DFT results

PET-MAD-S 1.6 (machine-learned potential) run on SnSi3CGe3 in Cm finished: Voigt–Reuss–Hill shear modulus = 56.25 GPa, polycrystalline Young's modulus (Hill) = 138.7 GPa, ν_H = 0.233, hardness (Vickers, empirical estimate) = 8.494 GPa, v_L (polycrystal) = 5.945 km s⁻¹, transverse elastic wave velocity in the polycrystal = 3.507 km s⁻¹
DFT-PBE run on Pb5S4Se(11-20) surface in R-3m, no. 166, t_film = 4.3 Å finished: γ_surf = 0.2 J m-2